Simulation summary

GGA-PBE predicts that NaLiSbNbO6 [R3, rhombohedral] has a ΔH_f of -2.0 eV atom⁻¹.
PET-MAD-S 1.6 (machine-learned potential) gives Au4BaS6 [R-3m, rhombohedral] a ΔH_f of -0.4 eV atom⁻¹.
MACE-MPA-0 (machine-learned potential) gives Ti2CuLaO6 [P4/mmm, tetragonal] a ΔH_f of -2.8 eV atom⁻¹.
PET-MAD-S 1.6 (machine-learned potential) gives Y3Ga2ScN6 [Cm, monoclinic] a ΔH_f of -1.4 eV atom⁻¹.
GGA-PBE predicts that Sn8AuPd [C222, orthorhombic] (remark: doubtful: it includes the strain energy of another functional's geometry) has a ΔH_f of -0.1 eV atom⁻¹.
GGA-PBE predicts that CdZnSeS [I212121] has a ΔH_f of -0.7 eV atom⁻¹.
GGA-PBEsol gives HfZr4TiN6 [Pm] a ΔH_f of -1.9 eV atom⁻¹.
DFT-LDA predicts that Nb2TaHfN4 [P2/m, monoclinic] has a ΔH_f of -1.6 eV atom⁻¹.
SCAN gives ZrSiC2 [P63mc, hexagonal] (remark: doubtful: it includes the strain energy of another functional's geometry) a ΔH_f of -0.1 eV atom⁻¹.
optB88-vdW gives ReSSe [R3m, rhombohedral] a ΔH_f of -0.3 eV atom⁻¹.
MACE-MPA-0 (machine-learned potential) predicts that ZnCd2SnO4 [P3m1, trigonal] has a ΔH_f of -1.2 eV atom⁻¹.
GGA-PBEsol predicts that Al4Ga3YN8 [Pm, monoclinic] has a ΔH_f of -1.1 eV atom⁻¹.
GGA-PBE gives TiLi8O6 [P63cm, hexagonal] (remark: doubtful: it includes the strain energy of another functional's geometry) a ΔH_f of -2.1 eV atom⁻¹.
DFT-LDA predicts that ZnPbSeTe [R3m, rhombohedral] (remark: doubtful: it includes the strain energy of another functional's geometry) has a ΔH_f of -0.2 eV atom⁻¹.
r2SCAN meta-GGA gives PbCdS2 [I4/mcm] a ΔH_f of -0.6 eV atom⁻¹.
MACE-MPA-0 (machine-learned potential) gives ZnSrS2 [R-3m, rhombohedral] a ΔH_f of -1.2 eV atom⁻¹.
GGA-PBEsol gives ordered FeGe0.25Si0.75 [R3, rhombohedral] a ΔH_f of -0.5 eV atom⁻¹.
GGA-PBEsol predicts that NiCo2Fe [P4/mmm, tetragonal] has a ΔH_f of 0.0 eV atom⁻¹.
r2SCAN meta-GGA predicts that In2GaP2Sb [Imm2] has a ΔH_f of -0.3 eV atom⁻¹.
r2SCAN meta-GGA gives TiZr2HfSi4 [Pmm2, orthorhombic] a ΔH_f of -0.5 eV atom⁻¹.
TPSS gives BiLi2 [Fd-3m, cubic] (remark: doubtful: it includes the strain energy of another functional's geometry) a ΔH_f of -0.2 eV atom⁻¹.
GGA-PBE predicts that Ti2HfO6 [C2, monoclinic] has a ΔH_f of -3.1 eV atom⁻¹.
DFT-LDA gives ordered Sc0.5Ga0.5N [R-3m, rhombohedral] a ΔH_f of -1.4 eV atom⁻¹.
vdW-DF-cx predicts that AgCuB2C2 [P-3m1, trigonal] (remark: doubtful: it includes the strain energy of another functional's geometry) has a ΔH_f of 0.3 eV atom⁻¹.